| Compound | Space group | System | Functional | Result |
|---|---|---|---|---|
| Fe3Co2Pt | P2/m, no. 10 | (100) slab, thickness t = 19.0 Å | DFT (PBE) | surface formation energy 1.8 J/m² |
| wurtzite AlP | P63mc | (10-10) surface, 13.5 Å film | DFT (PBE) | surface formation energy 0.8 J/m² |
| Ag5CuSn2 | Pm, no. 6 | - | DFT (r2SCAN) | density of states within about 0.4 eV of the Fermi energy 0.255 states/eV per atom |
| stishovite (silica) | - | B_Si center, substitution level 1/8 | MACE-MPA-0 (machine-learned potential) | substitution energy E_sub 4.2 eV |